Calculated properties

| Formula | Case | Method | Remark | Result |
|---|---|---|---|---|
| silicon-rich amorphous SiN:H containing 13 at.% hydrogen (modeled as Si₅₂N₅₆H₁₆) | one NH3 molecule, at one cell's bottleneck, centred 1.57 Å from the nearest atom of the undisturbed glass, closest contact H to H 1.31 Å, at the transition state | r2SCAN+rVV10 | the glass is a bond-switching model; bonds of the glass change; for the intact gas, which may also react with the glass; the gas only turns or shifts at the saddle; a lower path may be missing | largest harmonic wavenumber of the guest species with the host immobilized 3430 1/cm; 2nd highest harmonic frequency of the guest (host atoms fixed) 3300 1/cm; 3rd highest harmonic eigenfrequency of the guest with the glass immobilised 3010 1/cm; 4th highest harmonic vibrational wavenumber of the guest in the rigid glass 1590 1/cm; 5th highest harmonic vibrational wavenumber of the guest in the rigid glass 1390 1/cm; 6th highest harmonic vibrational wavenumber of the guest in the rigid glass 1380 1/cm |
| amorphous ZrO2 | one triplet O2 molecule, at one cell's bottleneck, centred 1.53 Å from the nearest atom of the undisturbed glass, closest contact O to Zr 2.12 Å, at the transition state | r2SCAN+rVV10 | a learned potential made the glass; bonds of the glass change; the search can miss sites where the gas takes an electron or reacts; for the intact gas, which may also react with the glass; the gas reacts beyond the saddle; a lower path may be missing | largest harmonic wavenumber of the guest species with the host immobilized 1310 1/cm; 2nd highest harmonic frequency of the guest (host atoms fixed) 570 1/cm; 3rd highest harmonic eigenfrequency of the guest with the glass immobilised 320 1/cm; 4th highest harmonic vibrational wavenumber of the guest in the rigid glass 290 1/cm; 5th highest harmonic vibrational wavenumber of the guest in the rigid glass 240 1/cm |